DFT results

With HSE06, we obtain for VCo₃Al₂ [P4/mmm, No. 123] (ε = +2.4% along [001], all other strain components zero) a computed electronic band gap of 0.00 eV.